Calculated properties

## B-Ta2O5 (C2/c), Cd on Ta's site
hybrid DFT (HSE06) results
nearest-neighbour distance dNN of Cd (neighbour: O), charge -3: 2.12 Å
Cd displacement from the ideal lattice site, charge state -3: 0.08 Å

## bare Ru(0001), reaction Ti(NMe2)4 → Ti(NMe2)3* + NMe2* (Ti(NMe2)4 = tetrakis(dimethylamido)titanium) at a full inhibitor layer of butanethiol (bound by BuSH → C4H9S* + ½ H2; 5.7 per nm²), 1.57 nm² cell, gas at 10 Pa
transition-state theory on rev-vdW-DF2//r2SCAN+rVV10 results
remark: not checked against measurements; a surface atom is drawn up, over an unknown barrier; from a constrained structure, not a true saddle; the final products' energy is unknown; the top may be a constrained point on the way into the layer; with estimated vibrations
log10 of net reaction events per site per second at 150 °C, disregarding competing reactions: -89.6
log10 of net reaction events per site per second at 250 °C, disregarding competing reactions: -73.8
log10 of net reaction events per site per second at 350 °C, disregarding competing reactions: -63.0

## a 6-atom Al cluster on Mo(110), lowest flat-lying form
r2SCAN+rVV10 results
minimum intra-cluster Al-Al bond length: 2.68 Å
d_min(Mo_surf): 2.61 Å
total Bader charge of the cluster: 2.34 e
Hirshfeld-partitioned net spin moment on the supported cluster: 0.0 Bohr magnetons
cluster adhesion energy referenced to the unrelaxed gas-phase cluster in its supported shape (positive means bound): 16.34 eV

## a-InGaZnO (In:Ga:Zn = 5:1:6), Zn atom (bonded to 5 O; 3.89 Å from the defect) at an O vacancy holding two H (charge +2; as one H on metal and a hydroxyl; the missing O was bonded to 2 In and 1 Ga; nearest metals Ga at 1.7 Å, In at 2.1 Å, Zn at 3.2 Å, In at 3.3 Å and Zn at 3.4 Å)
DFT (r2SCAN) results
remark: not checked against measurements; a learned potential made the glass; without the cell's charged background, about 0.2 eV higher per unit of positive charge; with the core hole its sign may differ
initial-state chemical shift of the Zn 1s binding energy from its mean in the defect-free film: 0.03 eV
ΔEB(Zn 1s, initial state) with respect to the same site in the defect-free cell: 0.20 eV

## missing silicon atom near the interface of pseudomorphic Si0.75Ge0.25 on Si(001), depth 3.4 Å in Si (interface 1), site coordinated by 4 Si
HISS results
remark: one site in one model; shallow levels aren't counted; a nearby site is lower; a lower state of another sort isn't counted
stable charge state at the VBM of Si0.75Ge0.25: 1 e
equilibrium charge state with EF at the conduction band edge of Si0.75Ge0.25: -2 e

## a stack of WSe2, MoSe2 and WSe2 (bottom to top) in AbA BcB CaC stacking, sites lettered from the bottom, anions in capitals, strained to a common lattice
HSE06-D3(BJ) on r2SCAN+rVV10 geometries results
remark: not checked against measurements
ΔV (top vacuum − bottom vacuum): -91.4 mV
P_2D (out of plane, positive upward): -0.809 pC/m

## beta-Si3N4 (P63/m), Sb on N's site, in its lowest form at each charge
hybrid DFT (HSE06) results
remark: not checked against measurements
lowest eigenvalue of the elastic dipole tensor in charge state +2, with the Fermi level at the VBM (positive for lattice expansion): 6.9 eV
P2 (principal elastic dipole components ordered P1 ≤ P2 ≤ P3, positive = expansive), q = +2, EF = E_VBM: 43.8 eV
most positive principal value of the elastic dipole tensor for charge state +2, Fermi level pinned at the VBM (positive for an expansive defect): 43.8 eV

## bare copper(111), Co(CO)3(NO) adsorbed, supercell area of 0.88 nm²
transition-state theory on rev-vdW-DF2//r2SCAN+rVV10 results
remark: this method missed its lab check on desorption
log10 k_des (k_des in s⁻¹) for desorption of the intact molecule at 150 °C: 12.9

## gas-phase reaction CoCp(cod) + NH3 → Co(NH2)(cod) + CpH, cod: 1,5-cyclooctadiene
PBE0-D3(BJ) results
remark: not checked against measurements; the products need a change of spin; the barrier from the reactants' complex may be much higher
single-step enthalpy of the transition state relative to separated reactants at 298 K: 195.9 kJ mol⁻¹
ΔS‡ (298 K, 1 bar), one step, relative to separated reactants: -144 J/(mol K)

## amorphous In-Zn-O with In:Zn = 1:2, Zn atom (neighbours O at 1.95, 1.96, 1.98 and 2.04 Å; nearest metal Zn at 2.74 Å; 3.92 Å from the defect) at an O vacancy holding one H (charge 0; as H on metal; the missing O was bonded to 4 Zn; nearest metals Zn at 1.7 Å, Zn at 1.8 Å, Zn at 2.3 Å, Zn at 3.2 Å and Zn at 3.4 Å)
HSE06 on r2SCAN geometries results
remark: not checked against measurements; a learned potential made the glass; the isotropic part lacks core polarization; this form is never the stable one in HSE06
⁶⁷Zn Fermi contact coupling constant: -2.2 MHz
smallest-magnitude principal component of the zinc-67 hyperfine interaction: 1.4 MHz
intermediate-magnitude principal component of the zinc-67 hyperfine interaction: -3.8 MHz
principal ⁶⁷Zn HFCC (largest in magnitude): -4.3 MHz

## adsorbate-free cubic-phase TaN(100) with structural distortion, N atom (in C3H10NSi; bonded to H and Si, and to Ta of the surface) of reacted SiMe3(NHSiMe3) (split into C3H10NSi (on Ta) and C3H9Si (on Ta)), 0.65 nm⁻² coverage
r2SCAN ΔSCF on r2SCAN+rVV10 geometries results
remark: not checked against measurements; the thin slab distorts; the surface is metastable, as it has a lower form; the slab is probably too thin, so it may be 0.4 eV off; other products may be lower
core-level N 1s binding-energy shift (relative to N bonded to H and 2 Si in gaseous SiMe3(NHSiMe3), after adding the adsorbate-free surface's work function): -2.54 eV
initial-state part of the N 1s shift (relative to N bonded to H and 2 Si in gaseous SiMe3(NHSiMe3), after adding the adsorbate-free surface's work function): -0.03 eV
final-state (screening) part of the N 1s shift (relative to N bonded to H and 2 Si in gaseous SiMe3(NHSiMe3), after adding the adsorbate-free surface's work function): -2.51 eV

## porous organosilicate glass (SiCOH) with two methyl groups to three Si (modelled as Si27C18O45H54), reaction Si-O + NH3 → Si-NH2 + H-O of one molecule with one Si-O bond, at one 1.62 Å bond picked as typical, with the attacked Si bonded to 3 O and 1 C, and the leaving O to 2 Si at an angle of 141° to the bond, with the molecule beside it, before it reacts
r2SCAN+rVV10 results
remark: the glass is a bond-switching model
Bader charge on the attacked Si atom: 3.15 e
net atomic charge of the leaving O from Bader analysis: -1.64 e
Bader charge on the N atom of the molecule: -1.18 e
transferred-H Bader charge: 0.40 e

## the gas-phase dissociative ionization e⁻ + HNsBu2 → CH3CH2CH(CH3)NHC(CH3)CH2CH3 + H⁺ + 2 e⁻, parent molecule: di-sec-butylamine
B2GP-PLYP-D3(BJ)//ωB97X-D3(BJ) results
remark: this method's mean absolute error is over its lab check's limit
thermochemical threshold at 0 K: 17.30 eV

## CH3CH(CH3)NCHCNC(CH3)CH3 adsorbed on Ni(111)
rev-vdW-DF2 results
net charge of the adsorbed species by Bader analysis: -0.59 e
work function change upon adsorption at one adsorbate per 1.32 nm²: -1.34 eV
wavenumber of the stiffest harmonic adsorbate mode: 3033 cm-1

## quartz (SiO2) (P3221), Ge–vacancy defect pair (Ge_{Si}–V_{O}), charge -1, spin 1/2, about C1 symmetry, nucleus: Si with 3 O at 1.64 to 1.66 Å and 1 Ge at 2.62 Å, 2.62 Å from the atom with the most spin
hybrid DFT (HSE06) results
remark: a lower, rearranged state exists
Voronoi atomic spin population ρ: 0.336 electrons
l = 0 projected spin population in the atom's PAW sphere: 0.101 electrons
p-orbital spin population in the atom's PAW sphere: 0.092 electrons
d-orbital spin population in the atom's PAW sphere: 0.007 electrons

## a-InGaZnO (In:Ga:Zn = 2:1:1), O atom (bonded to 2 In and 1 Ga; 2.26 Å from the defect) at an O vacancy holding two H (charge +2; as one H on metal and a hydroxyl; the missing O was bonded to 4 In; nearest metals In at 2.0 Å, In at 2.3 Å, In at 2.4 Å, In at 2.7 Å and In at 3.6 Å)
HSE06 on r2SCAN geometries results
remark: such values missed their lab check; a learned potential made the glass
¹⁷O QCC (C_Q): 5.07 MHz